Calculated properties

Compound	Symmetry	System	Functional	Result
LuRhSn	P6̄2m	-	DFT-r2SCAN	density 10.97 g/cm³; energy above competing phases -49 meV/atom; cohesive energy 5.27 eV/atom; states at Fermi level 0.53 per eV per atom
Bi₄CdTe₇	P3̄m1	-	r2SCAN+rVV10	volume 33.8 Å³ per atom
CdFe₂S₄	P4̄2₁m	-	DFT-r2SCAN	net moment 0.00 μB per atom
GdPt₂Cd₅	Immm	-	DFT-r2SCAN	energy of formation -0.47 eV per atom
KLiZnCl₄	I222	-	r2SCANh	energy of formation -1.87 eV per atom
β1-K₂ThF₆	-	-	r2SCAN+rVV10	shear modulus 24 GPa; Young's modulus 62 GPa
CdZn(OH)₄	Pc	-	DFT-HSE06	computed least direct gap 3.73 eV
Mn₄CoIrGa₂	Pmn2₁	-	DFT-r2SCAN	energy of formation -0.32 eV per atom
Hf₃Co₄NiB₂	P4/mbm	compare: elements	DFT (LDA)	volume in LDA 11.56 Å³ per atom; formation energy in LDA -0.609 eV per atom; largest moment on an atom in LDA 0.00 μB
Sr5Mn2O9	Cm	-	r2SCAN+U	largest atomic moment 2.54 μB; magnetisation 0.00 T; lead of parallel spins over the best other order -9 meV per magnetic atom
POCl3	Pnma	-	DFT-HSE06	computed band gap 6.19 eV
NaMn₂ScO₆	Pmmn	-	DFT-r2SCAN	net moment 0.00 μB per atom